1. wurtzite manganese(II) oxide: r2SCAN+U density 4.43 g/cm³, energy above competing phases -57 meV/atom; vs experiment: MnO (Fm-3m): density 5.4 g/cm³ (given as specific gravity)
2. Ba3Ge2Se7 (0 0 1) in P21/c: r2SCAN+rVV10 (remark: perhaps lowered by a distortion) surface energy 0.53 J/m2
3. MgIrGa in Pnma: r²SCAN volume 16.4 Å³/atom
4. antiperovskite Mg3AsN: the study of doping limits (r2SCAN, against HSE06's band edges) n-type doping limit below the conduction-band bottom 0.33 eV, p-type doping limit above the valence-band top -0.13 eV, higher doping limit 0.33 eV
5. Mg2HfIn3 in Cmmm: r2SCAN+rVV10 formation energy -0.20 eV/atom
6. Zr3O (11-23) in R-3c: r2SCAN+rVV10 surface energy 2.04 J/m2
7. Pt5Sn2 in P4/mmm: r²SCAN formation energy -0.39 eV/atom
8. HfGeS3 in Pnma: HSE06+D3 computed band gap 1.56 eV
9. Ba2NpNbO6 (1 0 0) in C2/m: r²SCAN surface energy 0.95 J/m2
10. SrY2Se4 in Pnma: r2SCAN+rVV10 formation energy -2.28 eV/atom
11. Hf5Ge4 (1 2 1) in Pnma: r²SCAN surface energy 1.79 J/m2
12. CaCd2Se2S in Cmc21: r2SCAN+rVV10 formation energy -1.17 eV/atom